First-principles data

Bi migration along the Si⁰-Si³⁺-O path at the Si(001)/SiO2 interface under +0.4% strain (model B, entry 5, Si-Si bond length 2.34 Å, Si-O-Si bond angle 137°) | PET-MAD (a learned potential) | formation energy relative to the atom in crystalline Si: 1.39 eV | migration barrier: 1.02 eV
P hopping along O-Si⁴⁺-O in amorphous SiO2, model A (around 133: Si-O-Si 171° and 137°) | PET-MAD (a learned potential) | formation energy relative to the atom in crystalline Si: 3.84 eV | energy change in the hop: -0.481 eV
Si hopping along SiH2(for O)-Si⁴⁺-O at a Si(001)/SiO2 interface, model A (around 19: Si-O-Si 144° and 155°) | r2SCAN (CP2K, on a learned potential's structure) | formation energy relative to the atom in crystalline Si: 3.84 eV | energy change in the hop: -0.0794 eV
Si hopping along Si⁰-Si³⁺-O at a Si(110)/SiO2 interface, model H (entry 38: Si-Si 2.33 Å, Si-O-Si 137°) | PET-MAD (a learned potential) | formation energy relative to the atom in crystalline Si: 3.00 eV | energy change in the hop: 0.803 eV
Pt hopping along O-Si⁴⁺-O in amorphous SiO2, model F (around 46: Si-O-Si 125° and 122°) | PET-MAD (a learned potential) | formation energy relative to the atom in crystalline Si: 3.86 eV | energy change in the hop: 0.548 eV
silicon atom hop along the Si⁰–Sn–O path, with Si³⁺ replaced by tin, in model D of the Si(110)–SiO2 interface (entry 7, Si–Si length 2.23 Å and Si–O–Si bond angle 127°) | PET-MAD (a learned potential) | formation energy relative to the atom in crystalline Si: 0.824 eV | energy change in the hop: 1.47 eV
Si(001)/SiO2 interface (model A, -5.0% strain) with Ge hopping along the O–Si⁴⁺–O segment around site 4 (Si–O–Si bond angles: 126°, 162°) | PET-MAD (a learned potential) | formation energy relative to the atom in crystalline Si: 4.25 eV | energy change in the hop: 0.689 eV
Na diffusion hop along the Al–O–Si⁴⁺ path with Al on one Si⁴⁺ site in a-SiO2 (model B, across 2, ∠Si–O–Si = 117°) | HSE06 | formation energy relative to the atom in crystalline Si: -7.38 eV | energy change in the hop: 0.184 eV
Ge hopping along O-Si⁴⁺-S(for O) at a Si(110)/SiO2 interface, model D (around 12: Si-O-Si 128° and 127°) | PET-MAD (a learned potential) | formation energy relative to the atom in crystalline Si: 3.70 eV | energy change in the hop: -0.274 eV
As migration along the O–Si⁴⁺–O path at a thick Si(001)/SiO2 interface under +4.0% strain (model F, around site 3, Si–O–Si angles 122° and 130°) | PET-MAD (a learned potential) | formation energy relative to the atom in crystalline Si: 4.20 eV | energy change in the hop: -1.66 eV
O hopping along Si⁰-Si²⁺-NH(for O) at a Si(001)/SiO2 interface, model B (entry 9: Si-Si 2.33 Å, Si-O-Si 137°) at +2.0% strain | r2SCAN (VASP, on a learned potential's structure, mesh: 2) | formation energy relative to the atom in crystalline Si: -0.906 eV | energy change in the hop: 4.06 eV
elementary Si diffusion step via C-O-Si(4+) in Si(001)/SiO2 interface structure A with substitutional C at the Si(2+) position (crossing 17, 144° Si-O-Si angle) | PET-MAD (a learned potential) | formation energy relative to the atom in crystalline Si: -0.247 eV | energy change in the hop: 2.21 eV
C diffusion via the O–Si⁴⁺–(CH2)_O path at the thick Si(001)/SiO2 interface (ε = +6.0%, model A, site 18, ∠Si–O–Si = 136°, 129°) | PET-MAD (a learned potential) | formation energy relative to the atom in crystalline Si: 4.15 eV | migration barrier: 1.12 eV
boron migrating through the Si⁰-Si³⁺-O linkage (entry 19, Si-Si distance 2.35 Å, Si-O-Si bond angle 140°) of a rough SiO2/Si(001) interface strained by +6.0% | r2SCAN (CP2K, relaxed) | formation energy relative to the atom in crystalline Si: 1.22 eV | migration barrier: 1.88 eV
Li jump along the O-Si⁴⁺-O unit at site 30, with Si-O-Si bond angles of 153° and 157°, in SiO2/Si(001) interface model B at an applied strain of -1.5% | HSE06 | formation energy relative to the atom in crystalline Si: -0.556 eV | energy change in the hop: -0.276 eV | migration barrier: 0.0463 eV
O–Ge_Si–O hop of Si at Si(110)/SiO2 (model D, site 28, Ge at the Si⁴⁺ position, θ(Si–O–Si) = 158°, 135°) | PET-MAD (a learned potential) | formation energy relative to the atom in crystalline Si: 2.89 eV | energy change in the hop: -0.734 eV
Tl hopping along Si¹⁺-Si¹⁺-CH2(for O) at a Si(110)/SiO2 interface, model A (entry 29: Si-Si 2.38 Å, Si-O-Si 143°) at -1.2% strain | PET-MAD (a learned potential) | formation energy relative to the atom in crystalline Si: 2.55 eV | energy change in the hop: -0.126 eV
As migration along the Ge–NH–Si⁴⁺ path at the Si(111)/SiO2 interface under -2.5% strain (Ge replacing Si³⁺, NH replacing O, model A, across 33, Si–O–Si angle 149°) | PET-MAD (a learned potential) | formation energy relative to the atom in crystalline Si: 3.22 eV | energy change in the hop: 0.877 eV
N hopping along NH(for O)-Al(for Si⁴⁺)-O at a Si(110)/SiO2 interface, model A (around 29: Si-O-Si 143° and 157°) at -1.2% strain | PET-MAD (a learned potential) | formation energy relative to the atom in crystalline Si: 1.45 eV | energy change in the hop: 2.40 eV
Si hopping along S(for O)-Si⁴⁺-O at a Si(001)/SiO2 interface, model A (around 30: Si-O-Si 161° and 154°) | PET-MAD (a learned potential) | formation energy relative to the atom in crystalline Si: 3.64 eV | energy change in the hop: -0.304 eV
Si(110)/SiO2 interface (model A, -1.2% strain) with Ga hopping along the O–Si⁴⁺–O segment around site 16 (Si–O–Si bond angles: 134°, 151°) | PET-MAD (a learned potential) | formation energy relative to the atom in crystalline Si: 3.44 eV | energy change in the hop: -0.234 eV
Si hopping along Si⁰-Ge(for Si³⁺)-NH(for O) at a Si(001)/SiO2 interface, model A (entry 1: Si-Si 2.39 Å, Si-O-Si 118°) | PET-MAD (a learned potential) | formation energy relative to the atom in crystalline Si: 3.63 eV | energy change in the hop: -2.63 eV
single Ar hop via Si⁰-Si²⁺-O (Si(001)/SiO2 interface, model A, entry no. 15, r(Si-Si) = 2.34 Å, θ(Si-O-Si) = 138°, strain ε = +5.0%) | PET-MAD (a learned potential) | formation energy relative to the atom in crystalline Si: -2.13 eV | migration barrier: 0.219 eV
Si hopping along O-Ge(for Si⁴⁺)-CH2(for O) at a Si(111)/SiO2 interface, model A (around 16: Si-O-Si 139° and 152°) | HSE06 | formation energy relative to the atom in crystalline Si: 3.00 eV | energy change in the hop: 0.526 eV